Calculated properties

rVV10 run on Hf2VS2Se4 (No. 164), +1.6% [0001] uniaxial strain finished: electronic density of states near the Fermi level (within about 0.2 eV) = 0.250 states/eV per atom, spin polarization ratio near the Fermi energy = 78.19 %, largest single-site spin moment (m_max) = 1.245 Bohr magnetons, ΔE vs. the undeformed cell = 0.621 meV/atom, uniaxial tensile stress (negative in compression) = 0.559 GPa
r2SCAN meta-GGA run on ScAgO2 (No. 156) (remark: doubtful) finished: directional harmonic mean hole mass ⟨1/m_h*⟩⁻¹ = 3.614 mₑ